DFT-r2SCAN run on monoclinic Na3TiOF5 (No. 4) finished: average volume per atom = 12 Å³ per atom